DFT results

HSE06 on r2SCAN geometries run on InGaZnO4 (amorphous, quench rate = 270 K/ps), O atom (bonded to 1 In, 1 Ga and 1 Zn; 2.70 Å from the defect) at interstitial H (charge -1; as H on metal; nearest metals Zn at 1.7 Å, In at 1.8 Å, Zn at 2.9 Å, Ga at 3.2 Å and In at 3.4 Å) (remark: such values missed their lab check; a learned potential made the glass; usually not the lowest form at this charge; includes a lasting rearrangement of the glass) finished: ¹⁷O QCC (C_Q) = 6.20 MHz